* amorphous HfO2 with 6.7 OH per nm², reaction [C6H6N]* + HfCp(OMe)3 → OMe* + [C6H6N]Hf(C5H5)(OMe)2 (HfCp(OMe)3 = (cyclopentadienyl)trimethoxohafnium) at a full inhibitor layer of aniline (bound by aniline + OH* → C6H6N* + H2O; 4.2 per nm²), 1.19 nm² cell, gas at 10 Pa: transition-state theory on HSE06-D3(BJ)//r²SCAN+rVV10 (remark: not checked against measurements; one patch of a glass that a learned potential made; with estimated vibrations) Arrhenius activation energy at 250 °C, relative to the adsorbed state 1.82 eV, log10 of the surface reaction rate constant relative to the adsorbed state, k in s⁻¹, T = 250 °C -10.1, decadic logarithm of the reverse reaction rate constant, k in s⁻¹, at 250 °C -5.6, log10 of the reactive uptake coefficient at 250 °C -22.4
* amorphous SiO2 with 4.1 OH per 100 Å² of surface, reaction O-[C10H23Si]* + HfCp(NMe2)3 → O-Hf(C5H5)(NMe2)2* + [C10H23Si]NMe2 (HfCp(NMe2)3 = (cyclopentadienyl)tris(dimethylamido)hafnium) at a full inhibitor layer of (dimethylamino)dimethyl(octyl)silane (bound by SiMe2(nOct)(NMe2) + H* → SiC10H23* + C2H7N; 2.8 per nm²), supercell area 1.45 nm², p_gas = 10 Pa: transition-state theory on rev-vdW-DF2//r²SCAN+rVV10 (remark: not checked against measurements; a higher saddle may lie on the way; an unconfirmed saddle; one patch of a glass that a learned potential made; the slab has a lower form; with estimated vibrations) Arrhenius activation energy at 250 °C, relative to the adsorbed state 3.96 eV, log10 of the surface reaction rate constant relative to the adsorbed state, k in s⁻¹, T = 250 °C -27.9, log10 of the reactive uptake coefficient at 250 °C -38.5
* W(110) (clean surface), reaction [C6H6N]* + TaCl5 → Cl* + [C6H6N]TaCl4* at a full inhibitor layer of aniline (bound by aniline → C6H6N* + ½ H2; 2.7 per nm²), supercell area 1.48 nm², p_gas = 10 Pa: transition-state theory on rev-vdW-DF2//r²SCAN+rVV10 (remark: not checked against measurements; an unconfirmed saddle; with estimated vibrations) Arrhenius activation energy at 400 °C, relative to the adsorbed state 0.25 eV, log10 of the surface reaction rate constant relative to the adsorbed state, k in s⁻¹, T = 400 °C 11.3, decadic logarithm of the reverse reaction rate constant, k in s⁻¹, at 400 °C 10.9, log10 of the forward turnover frequency in s⁻¹ at 400 °C, neglecting the reverse reaction 3.9
* TiN(111), with a full layer of O in the places of the next N, and H on one O in three, carrying the product of O-H* + CoCp2 → O-Co(C5H5)* + CpH, reaction Co(C5H5)* + H2 → CoH* + CpH, supercell area 0.93 nm², p_gas = 10 Pa: transition-state theory on rev-vdW-DF2//r²SCAN+rVV10 (remark: not checked against measurements; the precursor's own reaction is doubtful; the reference surface isn't in its lowest form) Arrhenius activation energy at 250 °C, relative to the adsorbed state 0.51 eV, log10 of the surface reaction rate constant relative to the adsorbed state, k in s⁻¹, T = 250 °C 4.8, decadic logarithm of the reverse reaction rate constant, k in s⁻¹, at 250 °C 11.1, Arrhenius activation energy for desorption of the gaseous product at 250 °C 1.79 eV, log10 k_des (k_des in s⁻¹) for the gaseous product at 250 °C 0.9, log10 of the reactive uptake coefficient at 250 °C -17.8